Q: What does PBEsol give for C diffusing interstitially in β-Ga2O3 (C2/m, monoclinic) (path: the lowest for long-range travel along one line, charge +4) (remark: a rival form or path lies close; not checked against measurements)?
A: The lowest principal value of the elastic dipole difference, saddle point minus orientation-averaged ground state (positive = expansive) is -3.9 eV, the intermediate principal component of the activation elastic dipole, saddle point minus orientation-averaged ground state (positive if it expands the crystal) is -0.6 eV and the max. principal value of the migration dipole tensor, transition state minus orientational average of the ground state (> 0 for expansion) is 3.8 eV.